First-principles data

monoclinic HfO2, (O_i + H_i) complex, μ_tot(q = 0) = 1 μB, μ_tot(q = -1) = 0 μB by HISS (remark: one charge is never the lowest (negative U); such values missed their lab check) => vertical transition energy for radiative electron capture, initial charge state 0 2.62 eV, E_abs for electron photoemission to the conduction band from q = -1 (vertical) 6.10 eV
tetragonal (P42/nmc) Hf0.5Zr0.5O2 with N on 3.12% of the anion sites and compensating vacancies on 1.56% of the O sites, clamped to the polar phase's (111) plane at 0% biaxial strain, in its own lowest orientation, one quasi-random Hf16Zr16O61N2 cell by HSE06 on r²SCAN+rVV10 geometries (remark: not checked against measurements) => theoretical VBM–CBM gap (counting any defect levels) 5.18 eV